Simulation summary

Calculations on PbSn9O20 [P2/m] with a fit to the RPA's screening (on r2SCAN's bands) yield a reciprocal screening length of 1.41 Å⁻¹. With DFT (r2SCAN), we obtain for CsErS2 [R-3m, No. 166] a ΔE_f of -2.1 eV atom⁻¹. With DFT (r2SCAN), we obtain for YZrNi2 (1 2 0) [Pmn2_1, No. 31] (no spin) a work function of 3.6 eV. Calculations on Rb6IrAu5Sb4 [P2/m] with r2SCAN+rVV10 yield a shear modulus G of 7 GPa and a modulus of elasticity of 20 GPa.